Computed values

With r²SCAN, we obtain for F trapped at a vacancy in Nb (Im-3m) (F next to 5 Nb) a ħω_min of the three F normal modes (frozen host) of 29 meV, a F vibrational energy ħω (middle of three modes, frozen host lattice) of 29 meV and an energy of the highest of the three local vibrational modes of F in a frozen host lattice of 38 meV.
Calculations on F trapped at a vacancy of Si in CoSi2 (Fm-3m) (F next to 1 Si and 2 Co) with r²SCAN yield a ħω_min of the three F normal modes (frozen host) of 21 meV, a F vibrational energy ħω (middle of three modes, frozen host lattice) of 46 meV and an energy of the highest of the three local vibrational modes of F in a frozen host lattice of 50 meV.
With r²SCAN, we obtain for F trapped at a vacancy of Nb in NbC (Fm-3m) (F next to 5 Nb and 7 C, host C displaced off the lattice sites) a ħω_min of the three F normal modes (frozen host) of 29 meV, a F vibrational energy ħω (middle of three modes, frozen host lattice) of 29 meV and an energy of the highest of the three local vibrational modes of F in a frozen host lattice of 31 meV.
With r²SCAN, we obtain for the F$_{i}$ defect in MoP (P$\bar{6}$m2) (lowest-energy site, F coordinated by 3 Mo and 6 P) a ħω_min of the three F normal modes (frozen host) of 36 meV, a F vibrational energy ħω (middle of three modes, frozen host lattice) of 65 meV and an energy of the highest of the three local vibrational modes of F in a frozen host lattice of 65 meV.